## Na(C2H5O2N)(NO3) (Cc), positive charge carriers (holes)
r2SCAN + SOC results
thermopower at 900 K for a doping level of 1e+18 cm⁻³: 761 uV/K
thermopower at 900 K for a doping level of 1e+19 cm⁻³: 563 uV/K
thermopower at 900 K for a doping level of 1e+20 cm⁻³: 364 uV/K
thermopower at 900 K for a doping level of 1e+21 cm⁻³: 163 uV/K

## ν-BDyO3
r2SCAN meta-GGA results
ε(0): 11.6

## As2BaCaZn (Cmc21)
r2SCAN+rVV10 results
rms vibrational amplitude of barium along a single axis at T = 298 K: 0.108 Å
rms vibrational amplitude of calcium along a single axis at T = 298 K: 0.097 Å
rms vibrational amplitude of zinc along a single axis at T = 298 K: 0.107 Å
rms vibrational amplitude of arsenic along a single axis at T = 298 K: 0.092 Å

## K2P2Si (Ibam), electrons as charge carriers
HSE06 + SOC results
thermopower at 600 K for a doping level of 1e+18 cm⁻³: -614 uV/K
thermopower at 600 K for a doping level of 1e+19 cm⁻³: -417 uV/K
thermopower at 600 K for a doping level of 1e+20 cm⁻³: -226 uV/K
thermopower at 600 K for a doping level of 1e+21 cm⁻³: -92 uV/K